Simulation summary

Calculations on the W(100) slab with a single Br-for-W substitution at 4.6 Å depth with RPBE on rescaled rev-vdW-DF2 geometries (remark: the same calculation in rev-vdW-DF2 missed its lab check on pure metals; run without spin, though it may be magnetic) yield an E_f(Br_W) vs. HBr(g) − 0.5 H2(g) and solid W of 5.96 eV. With rev-vdW-DF2, we obtain for one tin atom incorporated on the nickel sublattice of NiSi at 3.3 Å below the Ni/Si-terminated (010) face (axis convention b < a < c) (remark: this method missed its lab check on pure metals; metastable, as a structure with a displaced host atom lies over 1 eV lower) a substitution energy (Sn taken from solid α-Sn, Ni returned to ferromagnetic solid Ni) of 3.81 eV and an E_seg (vs. equivalent site 5.0 Å deep, negative when this site is preferred) of -0.16 eV.